Simulation summary

- amorphous mixed oxide of indium, gallium and zinc in the atomic proportions 2:1:1, O atom (bonded to 2 In, 1 Ga and 1 Zn; 3.41 Å from the defect) at an O vacancy (charge 0; the missing O was bonded to 1 In, 1 Ga and 2 Zn; nearest metals In at 1.5 Å, Ga at 1.8 Å, Zn at 1.8 Å, Zn at 2.8 Å and Ga at 3.7 Å): r²SCAN (remark: not checked against measurements; a learned potential made the glass; with the core hole its sign may differ) initial-state O 1s core-level shift (CLS) from the mean O binding energy in the defect-free film -0.01 eV, change in the atom's initial-state O 1s binding energy on introducing the defect 0.02 eV